Simulation summary

| Formula | Case | Functional | Remark | Result |
|---|---|---|---|---|
| C54 TiSi2 with Mn substituted on Si sites at the (113) twin boundary | one solute atom per 0.72 nm², with a the shortest axis and c the longest | r2SCAN | not checked against measurements; the fracture surfaces are metastable; may depend strongly on the coverage | Rice-Wang change in the work of separation per solute atom (negative if embrittling) (solute at its most stable site on either fracture surface) 0.17 eV; change in the work of separation per area (solute at its most stable site on either fracture surface) 0.04 J/m²; free-surface segregation energy from a substitutional site in bulk TiSi2 (negative if bound) (solute at its most stable site on either fracture surface) -1.53 eV |
| Mo replacing Co at the coincidence interface between the Si-terminated (111) face of CoSi2 and a graphene bilayer | one solute atom per 1.10 nm², matched at 3:7 surface cells, rotated by 10.9°, graphene strained by 0.1% and 0.1% | r²SCAN+rVV10 | the same calculation in r2SCAN missed its lab check; an idealized interface, with no sites tried inside the graphene; a lower, rearranged form isn't counted | Rice-Wang change in the work of separation per solute atom (negative if embrittling) (solute on the CoSi2 fracture surface) -0.03 eV; change in the work of separation per area (solute on the CoSi2 fracture surface) 0.00 J/m² |
| Zr solute at the bcc Mo Σ5 (001) twist grain boundary | one solute atom per 0.99 nm² | RPBE | only its sign in r2SCAN was checked against measurements | Rice-Wang change in the work of separation per solute atom (negative if embrittling) (solute at its most stable site on either fracture surface) -0.52 eV |
| Pd at the Mo/TaN coincidence phase boundary, (110) plane of Mo against the Ta-terminated (0001) plane of WC-type TaN | one solute atom per 1.05 nm², matched at 15:14 surface cells, rotated by 0.4°, TaN strained by 1.4% and -0.7% | RPBE | the same calculation in r2SCAN missed its lab check; an idealized interface, with no sites tried inside the TaN | Rice-Wang change in the work of separation per solute atom (negative if embrittling) (solute on the TaN fracture surface) -1.46 eV |